Simulation summary

ωB97M-V/SMD//B3LYP-D4 gives the first transition state in the aqueous cleavage of the Ti-O bond of Ti(OH)2F-OTi(OH)3 (a cluster model of TiO2) by H2O2 (keeping its O-O bond) (3 further explicit waters, etchant at 1 mol/L, a path on which the metal first binds the new group; at this point: Ti-O forms) a Ti-O Wiberg bond order (bond to the leaving group) of 1.05, an intrinsic atomic orbital charge on the central Ti of 1.57 e, an intrinsic atomic orbital charge on the leaving O of -0.74 e and a Ti-O Wiberg bond order (forming bond) of 0.04. ωB97M-V/SMD//B3LYP-D4 predicts that the second transition state in the aqueous cleavage of the Ti-O bond of Ti(OH)3-OSi(OH)3 (a cluster model of a silicate of Ti) by HCl (3 further explicit waters, etchant at 1 mol/L, its parts already together, a path on which the metal first binds the new group; at this point: H transfer) has a Ti-O Wiberg bond order (bond to the leaving group) of 0.45, an intrinsic atomic orbital charge on the central Ti of 1.34 e and an intrinsic atomic orbital charge on the leaving O of -0.93 e.